Formula  Case  Theory  Remark  Result
H2* → 2 H* on C2H5-precovered Ru(0001) (3.9 C2H5/nm²)  lateral cell area: 1.02 nm²  harmonic transition-state theory on rev-vdW-DF2  this method missed its lab check on clean surfaces' barriers  log10 of the backward rate constant in s⁻¹ (300 °C, per site at unit coverages) 7.5; log10 of the reaction probability per collision from the gas (300 °C, if the layer doesn't block it) 0.0
scission of surface-bound SiI(CH3)3 into surface-bound SiI(CH3)2 and CH3 on Cu(111)  -  harmonic transition-state theory on RPBE//rev-vdW-DF2  an adsorbate has partly split; only an estimate, as no saddle converged  log10 of the backward rate constant in s⁻¹ (300 °C, per site at unit coverages) 5.4
Br loss from SiH2Br* to give SiH2* and Br* on the Si-terminated (10-11) facet of hexagonal-phase MoSi2  -  harmonic transition-state theory on rev-vdW-DF2  this method missed its lab check on barriers; the surface itself rearranges  log10 of the backward rate constant in s⁻¹ (300 °C, per site at unit coverages) 6.2
reaction Mo((CH3)3CN)2(CH3)Cl* → Mo((CH3)3CN)2Cl* + CH3* on Mo(110)  -  harmonic transition-state theory on r²SCAN+rVV10//rev-vdW-DF2  the same calculation in rev-vdW-DF2 missed its lab check on barriers; further bonds break past the saddle  log10 of the backward rate constant in s⁻¹ (300 °C, per site at unit coverages) 8.6
the reaction Si3H8* → SiH3SiH2* + SiH3* on Si-terminated C49-TiSi2(021) (axes a < c < b)  -  harmonic transition-state theory on rev-vdW-DF2  this method missed its lab check on barriers; further bonds break past the saddle  log10 of the backward rate constant in s⁻¹ (300 °C, per site at unit coverages) 2.7; log10 of the reaction probability per collision from the gas (300 °C) 0.0
the reaction AlH3Br* + TiBr3* → TiHBr3* + AlH2Br* on Al-terminated Al3Ti(110)  -  harmonic transition-state theory on RPBE//rev-vdW-DF2  no saddle was found on the path  log10 of the backward rate constant in s⁻¹ (300 °C, per site at unit coverages) 7.3
Si2Cl6* → 2 SiCl3* on Si-terminated NbSi2(10-12)  -  harmonic transition-state theory on RPBE//rev-vdW-DF2  the path may rise further; only an estimate, as no saddle converged  log10 of the backward rate constant in s⁻¹ (300 °C, per site at unit coverages) 1.0; log10 of the reaction probability per collision from the gas (300 °C) -14.8
reaction CN* → C* + N* on Si-terminated tetragonal WSi2(112)  -  harmonic transition-state theory on rev-vdW-DF2  this method missed its lab check on barriers; the surface itself rearranges; a much lower path may exist  log10 of the backward rate constant in s⁻¹ (300 °C, per site at unit coverages) -7.1